First-principles data

Rb₂CdSbH (P2₁/m), (010) surface, 7.1 Å slab / r2SCAN+SOC / theoretical smallest direct gap: 1.261 eV
AgTaO3 (P4/mbm), (101) surface, 8.0 Å film / DFT-HSE06 / theoretical smallest direct gap: 3.880 eV
KCaBrI2 (P21/m), (010) surface, 6.9 Å film / DFT-HSE06 / theoretical smallest direct gap: 4.462 eV
BaCaSn (Pnma) / HSE03 / theoretical smallest direct gap: 0.576 eV
BaInTaO₅, (110)-oriented film, roughly 11 angstroms thick, using the ordered phase's crystallographic axes / DFT-r2SCAN / theoretical smallest direct gap: 3.221 eV
Rb₂AgCoCl₆ (P-3m1), (10-10) surface, 11.8 Å slab / N12-SX / theoretical smallest direct gap: 2.796 eV
Pt₃NiO₈ (R-3m) / LDA (VWN) / theoretical smallest direct gap: 0.580 eV
BaYNO (Pca21), (100) surface, 10.7 Å film / DFT-PBEsol / theoretical smallest direct gap: 1.196 eV
PbSbO₂I, (110)-oriented film, roughly 11 angstroms thick, using the ordered phase's crystallographic axes / rMS-RPBEl / theoretical smallest direct gap: 2.582 eV
Si2CGe (Cm), (010) surface, 10.0 Å film / vdW-DF3-opt2 / theoretical smallest direct gap: 0.719 eV
Hg₂Zn₃Te₅ (R3m) / HSEsol / theoretical smallest direct gap: 0.846 eV
lithium hexahydridoplatinate(IV) (Fm-3m), (111) surface, 7.6 Å slab / HISS / theoretical smallest direct gap: 5.366 eV
In₄GaPSb₄ (Cm), (010) surface, 6.7 Å slab / DFT-HSE06 / theoretical smallest direct gap: 1.127 eV
GaAlBi₂ (I-42d), (110) surface, 9.0 Å slab / HSE12 / theoretical smallest direct gap: 1.096 eV
AuAsO₃ (C2/m), (100) surface, 4.8 Å slab / HISS+SOC / theoretical smallest direct gap: 2.920 eV
InGaBSb₃ (Imm2), (100) surface, 4.1 Å slab / sX-LDA / theoretical smallest direct gap: 0.572 eV
BeZnTe2 (P3m1) / DFT-r2SCAN / theoretical smallest direct gap: 2.340 eV
Mg₂Cd₃Se₃Te₂ (R3m), (11-20) surface, 4.4 Å slab / HISS / theoretical smallest direct gap: 3.412 eV
GaBiO₄ (Cmmm) / DFT-HSE06 / theoretical smallest direct gap: 0.771 eV
InHBr (C2/m), (010) surface, 13.1 Å slab / DFT-HSE06 / theoretical smallest direct gap: 2.882 eV
CdHgZnSe3 (Cm), (010) surface, 8.4 Å film / HISS / theoretical smallest direct gap: 2.341 eV
Na₂LiPSe₄ (I-4), (100) surface, 3.6 Å slab / DFT-r2SCAN / theoretical smallest direct gap: 2.496 eV
Ge₂Si₅C (Cm) / DFT-HSE06 (remark: doubtful) / theoretical smallest direct gap: 0.479 eV
MgHgTe₂ (Pmn2₁), (100) surface, 11.5 Å slab / HISS+SOC / theoretical smallest direct gap: 2.094 eV